TiNb₄C₄ (I4/m, No. 87), neutral antisite Ti on the Nb sublattice (TiNb), 36-atom supercell, elemental reference states | BEEF-vdW (remark: doubtful: it includes the strain energy of another functional's geometry) | defect formation energy -0.60 eV
CdIn₂GeN₄ (I-42m, No. 121), neutral interstitial Ar atom (Arᵢ), 32-atom supercell, elemental reference states | HSE06 hybrid DFT (remark: doubtful: it includes the strain energy of another functional's geometry) | defect formation energy 8.13 eV
In3Al5P8 (R3m), neutral Al interstitial, 48-atom cell, from the pure elements | r2SCAN+D3(BJ) (remark: doubtful: it includes the strain energy of another functional's geometry) | defect formation energy 3.47 eV
Ti₄RhBi₂ (C2/c, No. 15), neutral Ti vacancy (VTi), 28-atom supercell, elemental reference states | vdW-DF-cx (remark: doubtful: it includes the strain energy of another functional's geometry) | defect formation energy 1.94 eV
NaGdS₂ (R-3m, No. 166), neutral Na self-interstitial (Naᵢ), 28-atom supercell, elemental reference states | DFT (PBEsol) | defect formation energy 1.14 eV
ScZn2 (P6/mmm), neutral Sc vacancy, 36-atom cell, Sc-rich | r2SCAN meta-GGA | defect formation energy 2.80 eV
CaLaPd5As2 (P4/mmm), neutral Pd vacancy (12-fold site), 36-atom cell, from the pure elements | r2SCAN meta-GGA | defect formation energy 0.58 eV
Ca₂Ga₇Ge (P-4m2, No. 115), neutral Ga vacancy (VGa) (site 1 of 5), 30-atom supercell, elemental reference states | HSE06 hybrid DFT (remark: doubtful: it includes the strain energy of another functional's geometry) | defect formation energy 0.53 eV
BaCu₂GeS₄ (P3₁21, No. 152), neutral interstitial H atom (Hᵢ), 24-atom supercell, elemental reference states | r2SCAN+D3(BJ)-ATM | defect formation energy 1.02 eV
Li₂TiF₆ (P-31m, No. 162), neutral F vacancy (VF), 27-atom supercell, elemental reference states | DFT (PBEsol) | defect formation energy 5.10 eV
CaAlAsO (P63mc), neutral Al interstitial, 32-atom cell, from the pure elements | DFT-LDA (remark: doubtful: it includes the strain energy of another functional's geometry) | defect formation energy 4.07 eV
NiNb₂S₆ (C2/m, No. 12), neutral Nb vacancy (VNb), 27-atom supercell, elemental reference states | r2SCAN+rVV10 | defect formation energy 6.82 eV
TiNb₂Ge₂ (P4/mbm, No. 127), neutral Nb vacancy (VNb), 30-atom supercell, elemental reference states | MS-PBEl (remark: doubtful: it includes the strain energy of another functional's geometry) | defect formation energy 2.66 eV
InAlSb2 (R3m), neutral In vacancy (site 2 of 2), 32-atom cell, from the pure elements | DFT-LDA (remark: doubtful: it includes the strain energy of another functional's geometry) | defect formation energy 2.33 eV
Ti₂Al (I4/mmm, No. 139), neutral interstitial H atom (Hᵢ), 27-atom supercell, Ti-rich conditions | PET-OMat-S (machine-learned potential) | defect formation energy -0.59 eV
Cu3Ge (P63/mmc), neutral Cu-on-Ge antisite, 24-atom cell, Cu-rich | r2SCAN meta-GGA | defect formation energy -0.01 eV
CaGe₂ (P-3m1, No. 164), neutral Ge vacancy (VGe) (site 3 of 4), 36-atom supercell, Ge-rich conditions | DFT-LDA (remark: doubtful: it includes the strain energy of another functional's geometry) | defect formation energy 2.29 eV
Ba₃ZrCr₂O₉ (P-3m1, No. 164), neutral interstitial Li atom (Liᵢ), 30-atom supercell, elemental reference states | r2SCAN meta-GGA | defect formation energy -0.83 eV
SnS (P2₁/m, No. 11), neutral interstitial O atom (Oᵢ), 32-atom supercell, Sn-rich conditions | rVV10 | defect formation energy -0.87 eV
ZnAl2Se4 (P-42m), neutral Se interstitial, 56-atom cell, from the pure elements | MACE-MPA-0 (machine-learned potential) (remark: doubtful) | defect formation energy 1.78 eV
CdSnZn₂O₄ (Pm, No. 6), neutral Zn vacancy (VZn) (site 1 of 2), 32-atom supercell, elemental reference states | rVV10 (remark: doubtful: a label or description may not fit the structure that was computed) | defect formation energy 3.72 eV
Zr₅TaGe₄ (P4/m, No. 83), neutral Zr vacancy (VZr) (6-fold site), 30-atom supercell, elemental reference states | vdW-DF-C09 (remark: doubtful: it includes the strain energy of another functional's geometry) | defect formation energy 4.03 eV
NbWS₃Te (Pm, No. 6), neutral antisite Te on the W sublattice (TeW), 36-atom supercell, elemental reference states | r2SCAN+SOC (remark: doubtful: it includes the strain energy of another functional's geometry) | defect formation energy 4.07 eV
CsICl6 (R-3m), neutral Cs vacancy, 32-atom cell, from the pure elements | PET-OMat-S (machine-learned potential) | defect formation energy 4.84 eV
Sc₃AlO₆ (C2/m, No. 12), neutral Sc vacancy (VSc) (6-fold site), 40-atom supercell, elemental reference states | r2SCAN+rVV10 (remark: doubtful: it includes the strain energy of another functional's geometry) | defect formation energy 12.95 eV
Ca₂Pt₃Cu (R-3m, No. 166), neutral antisite Cu on the Ca sublattice (CuCa), 24-atom supercell, elemental reference states | PET-OMat-S (machine-learned potential) | defect formation energy 2.13 eV
RuAsO₄ (I4₁md, No. 109), neutral Ru vacancy (VRu), 24-atom supercell, elemental reference states | DFT (PBEsol) | defect formation energy 3.12 eV
TaNiGa (F-43m, No. 216), neutral Ga vacancy (VGa), 24-atom supercell, elemental reference states | BEEF-vdW (remark: doubtful: it includes the strain energy of another functional's geometry) | defect formation energy 4.06 eV
Au₂Cu₂Sn₃Bi (P3m1, No. 156), neutral antisite Sn on the Au sublattice (SnAu) (next to 3 Bi, 2 Cu and 3 Sn), 32-atom supercell, elemental reference states | AM05 (remark: doubtful: it includes the strain energy of another functional's geometry) | defect formation energy 0.61 eV
ZrTa₂Al₄ (I4/mmm, No. 139), neutral antisite Al on the Zr sublattice (AlZr), 28-atom supercell, elemental reference states | DFT-LDA (remark: doubtful: it includes the strain energy of another functional's geometry) | defect formation energy 2.90 eV
MnFe6Ga (P-6m2), neutral He interstitial, 24-atom cell, from the pure elements | DFT (PBEsol) (remark: doubtful) | defect formation energy 4.61 eV
TiSn₄S₉Se (P1, No. 1), neutral S vacancy (VS) (site 6 of 9), 30-atom supercell, elemental reference states | MS1 (remark: doubtful: it includes the strain energy of another functional's geometry) | defect formation energy 1.63 eV